Simulation summary

## orthorhombic CuK$_5$O$_4$ (001) surface in P2$_1$2$_1$2$_1$, orthorhombic
r²SCAN+U results
remark: perhaps lowered by a distortion
surface energy σ: 0.23 J m-2

## rhombohedral BiO$_3$Tb (01$\bar{1}$2) surface in R3c, rhombohedral
r2SCAN meta-GGA results
surface energy σ: 0.77 J m-2

## Sc3NbBe4Si4 in P-3m1, (01-14) surface
r2SCAN meta-GGA results
surface energy σ: 1.68 J m-2

## tetragonal Mo$_2$O (102) surface in I4$_1$/amd, tetragonal
r2SCAN meta-GGA results
surface energy σ: 1.50 J m-2

## tetragonal Be$_6$Cu$_7$ (110) surface in P4/m, tetragonal
r2SCAN meta-GGA results
surface energy σ: 2.10 J m-2

## orthorhombic AlPtSc (201) surface in Pnma, orthorhombic
r2SCAN meta-GGA results
surface energy σ: 1.63 J m-2

## orthorhombic AlAs$_3$NaSb (102) surface in Pnma, orthorhombic
r²SCAN+rVV10 results
remark: may be polar
surface energy σ: 0.77 J m-2

## monoclinic AuCs$_{12}$Li$_5$O$_{24}$Ta$_6$ (100) surface in Cm, monoclinic
r2SCAN meta-GGA results
surface energy σ: 0.16 J m-2